Simulation summary

DFT (r2SCAN) run on CoAl (Pm-3m), under a constant hydrostatic pressure of 4 GPa, in tension along [100], other stresses relaxed, stress and strain counted from the hydrostatic state (remark: run without spin, though a magnetic state lies lower at the highest stress) finished: distance between the Co-Co neighbours that the load stretches most (at 12.5% tensile strain) = 3.152 Å, distance between the Co-Co neighbours that the load stretches most (at 15% tensile strain) = 3.222 Å, distance between the Co-Co neighbours that the load stretches most (at 17.5% tensile strain) = 3.292 Å, distance between the Co-Co neighbours that the load stretches most (at 20% tensile strain) = 3.362 Å, distance between the Co-Co neighbours that the load stretches most (at 22.5% tensile strain) = 3.432 Å, distance between the Co-Co neighbours that the load stretches most (at 25% tensile strain) = 3.502 Å